Computed values

Compound; System; Functional; Remark; Core-level C 1s binding-energy shift (relative to C bonded to H, O and 2 C in gaseous [AlMe2(OiPr)]2) [eV]; Initial-state part of the C 1s shift (relative to C bonded to H, O and 2 C in gaseous [AlMe2(OiPr)]2) [eV]; Final-state (screening) part of the C 1s shift (relative to C bonded to H, O and 2 C in gaseous [AlMe2(OiPr)]2) [eV]
α-cristobalite SiO2(101) with 4.9 single silanols per nm²; "C atom (in C9H23Al2O2; bonded to H, O and 2 C; one of 2 alike) of the adsorbed product of the step O-SiMe3* + [AlMe2(OiPr)]2 → O-Al2Me3(OiPr)2* + SiMe4 (earlier: SiMe3(NMe2) binds at O-H and loses NMe2 as HNMe2), coverage 0.61 per nm²"; r2SCAN ΔSCF on r2SCAN+rVV10 geometries; "not checked against measurements; the product may have lower forms"; -0.22; 0.35; -0.57